Q: What does BEEF-vdW give for a (11-20)-cut slab of RhCo$_{3}$Pt (around 8 Å in thickness)?
A: The density of states within about 0.2 eV of the Fermi level is 1.216 states/eV per atom, the spin polarisation near the Fermi level is -38.73 % and the largest spin moment on one atom is 1.939 μB.